First-principles data

La₅As₄S (space group Immm) / r2SCAN+rVV10 / elastic constant C11 132 GPa / elastic constant C12 24.7 GPa / elastic constant C13 67.4 GPa / elastic constant C22 176 GPa / elastic constant C23 24.4 GPa / elastic constant C33 130 GPa
Mg₄Pd₂Ga₃ (space group C2/m) / r2SCAN / elastic constant C11 109 GPa / elastic constant C12 57.3 GPa / elastic constant C13 40.8 GPa / elastic constant C22 159 GPa / elastic constant C23 52.4 GPa / elastic constant C33 127 GPa
MnSnF4 (space group C2) / r2SCAN+U+rVV10 (remark: elastically unstable) / elastic constant C46 -0.5 GPa
Sr₈Mn₂FeN₈ (space group C2/m) / r2SCAN / elastic constant C44 36.4 GPa / elastic constant C55 30.3 GPa / elastic constant C66 36.1 GPa / elastic constant C15 10.1 GPa / elastic constant C25 -4.5 GPa / elastic constant C35 6.0 GPa
TiV₅Ir₂ (space group P-4m2) / r2SCAN / elastic constant C11 459 GPa / elastic constant C12 140 GPa / elastic constant C13 137 GPa / elastic constant C33 436 GPa / elastic constant C44 100 GPa / elastic constant C66 105 GPa
La₂NiInO₆ (space group P2₁/c) / r2SCAN+U / elastic constant C44 75.2 GPa / elastic constant C55 61.6 GPa / elastic constant C66 78.5 GPa / elastic constant C15 -21.5 GPa / elastic constant C25 5.4 GPa / elastic constant C35 -18.0 GPa
Sc₂CuSn₆ (space group Cmmm) / r2SCAN / elastic constant C11 119 GPa / elastic constant C12 42.9 GPa / elastic constant C13 61.3 GPa / elastic constant C22 112 GPa / elastic constant C23 42.6 GPa / elastic constant C33 107 GPa
La₂RhSi (space group P2₁/m) / r2SCAN / elastic constant C46 1.8 GPa
Fe₃F₈·2H₂O (space group P-1) / r2SCAN+U / elastic constant C45 -5.9 GPa / elastic constant C46 1.0 GPa / elastic constant C56 1.4 GPa
CrCo₂Rh (space group I-4m2) / r2SCAN / elastic constant C11 256 GPa / elastic constant C12 134 GPa / elastic constant C13 132 GPa / elastic constant C33 263 GPa / elastic constant C44 149 GPa / elastic constant C66 145 GPa
YIrAl₂ (space group Cmcm) / r2SCAN / elastic constant C11 197 GPa / elastic constant C12 67.3 GPa / elastic constant C13 100 GPa / elastic constant C22 136 GPa / elastic constant C23 59.3 GPa / elastic constant C33 153 GPa
V₃Mo₂B₆ (space group Cmmm) / r2SCAN / elastic constant C11 617 GPa / elastic constant C12 160 GPa / elastic constant C13 154 GPa / elastic constant C22 601 GPa / elastic constant C23 186 GPa / elastic constant C33 530 GPa
Cu₃FeSe₄ (space group Pmn2₁) / r2SCAN / elastic constant C44 16.6 GPa / elastic constant C55 15.9 GPa / elastic constant C66 14.5 GPa
half-Heusler NiZnSb / r2SCAN / elastic constant C11 159 GPa / elastic constant C12 88.8 GPa / elastic constant C44 45.9 GPa
yaroshevskite (Cu₉V₄O₁₈Cl₂) / r2SCAN / elastic constant C44 45.4 GPa / elastic constant C55 27.0 GPa / elastic constant C66 36.4 GPa / elastic constant C14 -11.3 GPa / elastic constant C15 4.5 GPa / elastic constant C16 -16.6 GPa
Ca₂Ni₃Zn (space group P6₃/mmc) / r2SCAN / elastic constant C11 136 GPa / elastic constant C12 59.3 GPa / elastic constant C13 59.1 GPa / elastic constant C33 147 GPa / elastic constant C44 26.3 GPa